DFT results

DFT (PBEsol) run on pseudomorphic Cu film on Ni(111) (remark: the same calculation in r2SCAN+rVV10 missed its lab check on wetting) finished: ΔE per atom for adding monolayer 1 from unstrained bulk metal (< 0 for wetting) = -0.16 eV, γ(1 ML/substrate) − γ(bare substrate), with μ_metal = E_bulk = -0.51 J m-2, energy released per atom on forming the first monolayer from free gas-phase atoms (positive if exothermic) = 4.24 eV, subsurface burial energy of the first monolayer, per atom (negative if burial is favored) = 0.22 eV
HISS run on interstitial H near the SiO₂/Si(111) interface, 5.3 Å into the amorphous SiO2 from interface 2, bonded to 1 O at charge +1, bonded to 1 Si at charge -1 (remark: one site in one model; the same calculation in HSE06 missed its lab check) finished: (+1/-1) charge transition level above the Si VBM = 1.40 eV